CaF2 on Si(111) was studied in r2SCAN with dielectric-dependent hybrid r2SCAN band edges (remark: doubtful; this method failed its lab check), where its IPE threshold equals 3.34 eV.

amorphous SiO2 on Si(001) was studied in r2SCAN with dielectric-dependent hybrid r2SCAN band edges (remark: a learned potential made the glass; doubtful; this method missed its lab check), where its IPE threshold equals 4.21 eV.